Computed values

When O vacancy in the vicinity of the a-InGaZnO4/a-SiO2 interface (interface 2, depth 0.7 Å into a-InGaZnO4, CN(In) = 1, CN(Si) = 1, CN(Zn) = 1) is calculated with TASK (remark: one site in one model; a metastable level in HSE06; the glass itself may hold the carrier; the same calculation in HSE06 missed its lab check), the transition level above valence band of amorphous InGaZnO4 (+1/0) is 2.17 eV.